DFT results

ZrRuRhGa in F-43m, No. 216, substitutional Ti impurity at the Zr site, 1 in every 8 substituted by PBEsol → substitution energy -0.12 eV
Ta<sub>2</sub>MoN<sub>3</sub> in P-6m2, No. 187, substitutional C impurity at the N site (next to 6 Ta), 1 in every 12 substituted by PBEsol → substitution energy 1.02 eV
NbPd<sub>2</sub>Al in P4/mmm, No. 123, substitutional Ge impurity at the Al site, 1 in every 8 substituted by MS-B86bl (remark: doubtful: it includes the strain energy of another functional's geometry) → substitution energy 1.34 eV
MgAg2Sn in P4/mmm, Al substituting for Sn, 1 in 8 by PBEsol → substitution energy 0.09 eV
Rb2CdFCl3 in Immm, Ba substituting for Rb, 1 in 10 by optB88-vdW (remark: doubtful: it includes the strain energy of another functional's geometry) → substitution energy -1.05 eV
Mg<sub>2</sub>CuGa<sub>8</sub> in Cmmm, No. 65, substitutional Cd impurity at the Ga site (site 1 of 3), 1 in every 24 substituted by PET-OMAD-S (machine-learned potential) → substitution energy 0.10 eV
Ti4InN in P21/m, Cd substituting for In, 1 in 4 by HSE06 → substitution energy 0.58 eV
WTiC2 in P31m, Ta substituting for Ti (3-fold site), 1 in 9 by BEEF-vdW (remark: doubtful: it includes the strain energy of another functional's geometry) → substitution energy 0.02 eV
ordered Cs<sub>0.5</sub>K<sub>0.5</sub>PbBi in Cm, No. 8, substitutional As impurity at the Bi site, 1 in every 12 substituted by r2SCAN → substitution energy 0.05 eV
Be3ZnTe4 in P-43m, As substituting for Te, 1 in 32 by PBEsol+D3(BJ) (remark: doubtful: it includes the strain energy of another functional's geometry) → substitution energy 1.07 eV
Zr<sub>3</sub>Pd<sub>3</sub>Zn<sub>2</sub>Al in Cm, No. 8, substitutional Ga impurity at the Zn site, 1 in every 12 substituted by PET-OMat-S (machine-learned potential) → substitution energy -0.53 eV
NbMo<sub>3</sub>S<sub>4</sub>Se<sub>4</sub> in Pmm2, No. 25, substitutional Sb impurity at the Se site (next to 3 Mo), 1 in every 8 substituted by r2SCAN (remark: doubtful: it includes the strain energy of another functional's geometry) → substitution energy 2.03 eV
CaZnIn<sub>5</sub> in P4/mmm, No. 123, substitutional Hg impurity at the Zn site, 1 in every 4 substituted by r2SCAN → substitution energy 0.18 eV
strontium dialuminate in C2/c, No. 15, substitutional Cu impurity at the Al site (site 2 of 2), 1 in every 16 substituted by HSE06 → substitution energy 8.24 eV
La<sub>2</sub>Pt<sub>4</sub>Ga<sub>3</sub>Si in C222, No. 21, substitutional Hg impurity at the Ga site (5-fold site), 1 in every 9 substituted by optPBE-vdW (remark: doubtful: it includes the strain energy of another functional's geometry) → substitution energy 1.44 eV
CaIrPtSi<sub>2</sub> in Cmme, No. 67, substitutional Ru impurity at the Ir site, 1 in every 6 substituted by r2SCAN → substitution energy 0.54 eV
Ti<sub>6</sub>Pt<sub>7</sub>Al<sub>16</sub> in Fm-3m, No. 225, substitutional Nb impurity at the Ti site, 1 in every 6 substituted by r2SCAN+SOC (remark: doubtful: it includes the strain energy of another functional's geometry) → substitution energy 0.37 eV
CaZnO2 in Pnma, Lu substituting for Ca, 1 in 8 by r2SCAN → substitution energy 0.17 eV
Nb2W2S5Se3 in P1, Sb substituting for Se (site 3 of 3), 1 in 6 by r2SCAN+SOC (remark: doubtful: it includes the strain energy of another functional's geometry) → substitution energy 2.17 eV
BeZnTe<sub>2</sub> in I-42d, No. 122, substitutional Ga impurity at the Zn site, 1 in every 8 substituted by HSE06 (remark: doubtful: it includes the strain energy of another functional's geometry) → substitution energy 1.47 eV
ZrIr<sub>2</sub>In in P4/mmm, No. 123, substitutional Hf impurity at the Zr site, 1 in every 8 substituted by BEEF-vdW (remark: doubtful: it includes the strain energy of another functional's geometry) → substitution energy -0.13 eV
Hf<sub>3</sub>AlN in Cmcm, No. 63, substitutional In impurity at the Al site, 1 in every 6 substituted by PET-OMat-S (machine-learned potential) → substitution energy 0.65 eV
In<sub>4</sub>Ga<sub>3</sub>As<sub>6</sub>Sb in Cm, No. 8, substitutional Sn impurity at the As site (site 2 of 6), 1 in every 18 substituted by PET-OMAD-S+D3(BJ) (machine-learned potential) → substitution energy 1.23 eV
TiAu<sub>2</sub> in I4/mmm, No. 139, substitutional Zr impurity at the Au site, 1 in every 18 substituted by r2SCAN → substitution energy 1.02 eV
gallium(III) sulfide in I4<sub>1</sub>md, No. 109, substitutional Al impurity at the Ga site, 1 in every 16 substituted by r2SCAN+D3(BJ)-ATM → substitution energy -1.03 eV
Ba<sub>3</sub>ZrRu<sub>2</sub>O<sub>9</sub> in P6<sub>3</sub>/mmc, No. 194, substitutional Cr impurity at the Ru site, 1 in every 4 substituted by r2SCAN (remark: doubtful) → substitution energy -3.90 eV
CaC<sub>6</sub> in P6<sub>3</sub>/mmc, No. 194, substitutional Zr impurity at the Ca site, 1 in every 8 substituted by r2SCAN+SOC (remark: doubtful) → substitution energy 1.25 eV
Sr<sub>2</sub>MgAu<sub>4</sub>In<sub>3</sub> in C222, No. 21, substitutional Cd impurity at the Au site (site 1 of 3), 1 in every 12 substituted by PBEsol → substitution energy 0.41 eV
TiVAl<sub>2</sub> in P4/mmm, No. 123, substitutional Hf impurity at the Ti site, 1 in every 9 substituted by TM (remark: doubtful: it includes the strain energy of another functional's geometry) → substitution energy 0.36 eV
Zr<sub>2</sub>GaN in P6<sub>3</sub>/mmc, No. 194, substitutional Pb impurity at the Zr site, 1 in every 16 substituted by LDA (remark: doubtful: it includes the strain energy of another functional's geometry) → substitution energy 3.91 eV
AlB<sub>2</sub>PAs<sub>2</sub> in Imm2, No. 44, substitutional Si impurity at the As site, 1 in every 18 substituted by HSE06 → substitution energy 1.39 eV
stannite-type CZTS, substitutional Ca impurity at the Sn site, 1 in every 4 substituted by LDA (remark: doubtful: it includes the strain energy of another functional's geometry) → substitution energy -1.59 eV